Simulation summary

According to PBE0-D3(BJ) on r2SCAN+rVV10 geometries, one CH4 molecule in non-crystalline GeSe₂ (remark: not checked against measurements; a learned potential made the glass; in some cells the gas only turns or shifts at the saddle, or the barrier is only a lower bound for its path, or a lower path may be missing, or counted from a lower form of the glass) has a diffusion energy barrier ΔE_diff (top of the easiest pathway through the glass, with the lowest-energy site as zero), median value for 5 cells of 1.04 eV. According to r2SCAN on r2SCAN+rVV10 geometries, one H2O molecule in non-crystalline Nb₂O₅ (remark: not checked against measurements; a learned potential made the glass; for the intact gas, which may also react with the glass; in some cells one of the path's saddles is unconfirmed, so the barrier may be too low, or a lower path may be missing, or what the saddle joins is unconfirmed, or the barrier is only a lower bound for its path, or counted from a lower form of the glass, or the energy may include a settling of the glass) has a diffusion energy barrier ΔE_diff (top of the easiest pathway through the glass, with the lowest-energy site as zero), median value for 5 cells of 1.41 eV.